First-principles data

Q: What does RPBE at r²SCAN's lattice give for a vacancy of B next to interstitial H in cubic BAs (space group F-43m) (charge 0, C3v symmetry)?
A: The bond length H-As (at the defect, 64-site cell, one k-point) is 1.527 Å.

Q: What does HSE06 at r²SCAN's lattice give for a H interstitial defect neighboring a Be dopant on an Al site in AlAs (q = 0, C3v)?
A: The bond length H-As (at the defect, 64-site cell, one k-point) is 1.526 Å and the bond length Be-H (at the defect, 64-site cell, one k-point) is 1.778 Å.